Calculated properties

Compound & System & Theory & Remark & ¹⁷O quadrupolar coupling constant C_Q [MHz] \\
\hline
amorphous In-Zn oxide (In:Zn = 1:2) & O atom (bonded to 2 In and 3 Zn at 2.08 to 2.29 Å), defect-free, quenched sample 7 & r2SCAN with semicore states & such values missed their lab check; a learned potential made the glass & -2.57 \\
amorphous In-Ga-Zn oxide (In:Ga:Zn = 5:1:6) & O atom (bonded to 1 In, 1 Ga and 1 Zn; 2.84 Å from the defect) at an O vacancy with one H 2.7 Å away (charge -1; as H on metal; the missing O was bonded to 1 In, 1 Ga and 1 Zn; the metals nearest to the vacant site are Ga at 1.6 Å, Zn at 1.7 Å, In at 2.3 Å, Zn at 3.2 Å and Zn at 3.7 Å) & LAK on r2SCAN geometries & such values missed their lab check; a learned potential made the glass; it may ionize in a larger cell; metals trap two of the electrons, and in HSE06 such forms are almost never as stable as charge +1 & -3.53 \\